DFT results

## HgZnI4 [Pban, orthorhombic]
r²SCAN results
conduction-band effective mass: 0.27 m₀

## Cs2PbBi2Te5 [R3m]
r2SCAN+rVV10 results
density: 6.48 g/cm³
decomposition energy ΔE_d (compound minus competing phases): 1 meV per atom
cohesive energy (E_coh): 2.92 eV/atom